First-principles data

With DD-PBE0 on HSE06 geometries, we obtain for the Be-vacancy pair (Be<sub>Ga</sub>–V<sub>As</sub>) in ZB gallium monoarsenide (charge +1, spin 1/2, about Cs symmetry) (remark: this charge is never the stable one) a spin population summed over all As atoms of 0.27 electrons, a spin population summed over all Be atoms of 0.04 electrons and a spin population summed over all Ga atoms of 0.69 electrons.
Calculations on the As-F pair (As<sub>N</sub>–F<sub>N</sub>) in hexagonal gallium mononitride (charge +1, spin 1/2, about C1 symmetry) with r2SCAN on HSE06 geometries (remark: this charge is never the stable one) yield a spin population summed over all As atoms of 0.03 electrons, a spin population summed over all F atoms of 0.10 electrons, a spin population summed over all Ga atoms of 0.53 electrons and a spin population summed over all N atoms of 0.35 electrons.